Co3Pd5Ni2 (space group P3m1, trigonal), +3% [11-20] uniaxial strain | SevenNet-l3i5 (machine-learned potential) | strain energy 5.002 meV atom⁻¹ | tension-positive uniaxial stress 3.608 GPa
Ba3PbO (space group Pm-3m, cubic), lattice fixed to that of Sr3PbO | r²SCAN | density of states N(E) averaged over approximately EF ± 0.2 eV 0.098 states/eV per atom | Voigt–Reuss–Hill shear modulus 39.05 GPa | VRH-averaged elastic modulus E 100.7 GPa | elastic stiffness coefficient c12 48.32 GPa | elastic stiffness coefficient c44 34.70 GPa | Poisson's ratio (Hill) 0.289
Ge3Si11 (space group Imm2) | r²SCAN | hole effective mass (harmonic mean over directions) 0.198 m_e
Fe2PtPd9 (space group P4/mmm, tetragonal) | GGA-PBE | calculated E_gap 0.00 eV
Pb6SiO8 (space group P63mc, hexagonal) | GGA-PBE | calculated min. direct gap 2.319 eV
10H-ZnS, +0.5% isotropic strain within the (0001) plane | GGA-PBEsol | length of lattice vector a 3.806 Å | c-axis length 30.86 Å | ρ 4.178 g/cm³ | nearest-neighbor distance averaged over all atoms 2.323 Å | minimum first-shell coordination distance d_min of Zn 2.321 Å | maximum distance from Zn to its first-shell neighbors 2.328 Å [expt.: unstrained ZnS (hexagonal, P63mc): density 4.089 g/cm³ (single crystal, 298 K); unstrained ZnS (wurtzite 10H, P63mc): a = 3.824, c = 31.2 Å]
RbNi3Al8O17 (space group R3m, rhombohedral) | PBE+U | E_form -2.70 eV/atom
Ag2CuSn (space group Pm, monoclinic), +2.4% isotropic strain within the (001) plane | SevenNet-0 (machine-learned potential) | average volume per atom 18.1 Å^3/atom
WMo4As4P (space group Cm, monoclinic), +0.8% isotropic strain within the (001) plane | GGA-PBEsol | calculated E_gap 0.00 eV
Cd5S2SeTe2 (space group I-4m2, tetragonal) | GGA-PBE | E_form -0.54 eV/atom
Sb4Se3Te3 (space group C2) | HSE06@PBE | calculated min. direct gap 0.982 eV
ZnSiN2 (space group P3m1, trigonal), +0.5% [0001] uniaxial strain | GLLB-SC | calculated min. direct gap 1.890 eV
Au | LDA+SOC | density of states N(E) averaged over approximately EF ± 0.2 eV 0.299 states/eV per atom | ⟨vF⟩ 12.86 10⁵ m/s
MgCa2TeO6 (space group Fm-3m) | r²SCAN | Poisson's ratio (Hill) 0.233 | longitudinal acoustic velocity (polycrystalline average) 7.587 km/s | vt (polycrystal) 4.474 km/s | ΘD (elastic) 648.4 K
W2MoN3 (space group Immm) | r²SCAN (remark: doubtful: it includes the strain energy of another functional's geometry) | E_form 0.07 eV/atom
WMo2Si6 (space group C222, orthorhombic), +2% isotropic strain within the (010) plane | rSCAN (remark: doubtful: the gap is so narrow that the bands may be crossed or inverted) | calculated min. direct gap 0.637 eV